WTeS6 (#123) was studied in PET-MAD-S 1.6 (machine-learned potential), where its wavenumber of the lowest-lying optical phonon at the Brillouin zone centre (negative if imaginary) equals -149.4 cm^-1. Within LDA, a two-dimensional structure of HfSSe (isotropic in-plane strain of +1.6%) is found to have a strain-induced change in total energy of 5.130 meV atom⁻¹ and an average in-plane stress σ_2D (+ tensile, − compressive) of 1.441 N/m.